Calculated properties

Crystal & System & Functional & Remark & Trap depth E$_c$ − E$_t$ (−/+) [eV] \\
\hline
F_O in low-density a-InGaZnO$_4$ (4.75 g/cm³) & fourfold-coordinated O site, originally 1.88 Å from Ga, 2.10 and 2.22 Å from two In, 2.47 Å from Zn & HISS & a learned potential made the glass; not checked against measurements; one site in one model; may include the glass's own relaxation & -0.14 \\